Computed values

CHC(C)O adsorbed on Ir(100)
functional: rev-vdW-DF2
net adsorbate charge (Bader partitioning of the electron density): -0.55 e
ΔΦ upon adsorption (1 adsorbate per 1.19 nm²): 0.38 eV
highest harmonic vibrational frequency of the adsorbate: 2989 cm⁻¹

Mo(110) with adsorbed SiBrCH3
functional: rev-vdW-DF2
remark: some starts fell apart, so it may be short-lived
net adsorbate charge (Bader partitioning of the electron density): -0.42 e
ΔΦ upon adsorption (1 adsorbate per 1.12 nm²): 0.07 eV
highest harmonic vibrational frequency of the adsorbate: 3027 cm⁻¹

RhCp(CO)2 adsorbed on Rh(111) precovered with 7.6 CO per nm², surface cell area 1.57 nm²
functional: rev-vdW-DF2
net adsorbate charge (Bader partitioning of the electron density): 0.30 e
ΔΦ (after minus before adsorption): -0.94 eV
highest harmonic vibrational frequency of the adsorbate: 3188 cm⁻¹

(CH3)3CNH2 on Ru(0001) with 7.9 preadsorbed CO per nm², surface cell area 1.02 nm²
functional: rev-vdW-DF2
net adsorbate charge (Bader partitioning of the electron density): 0.30 e
ΔΦ (after minus before adsorption): -0.78 eV
highest harmonic vibrational frequency of the adsorbate: 3305 cm⁻¹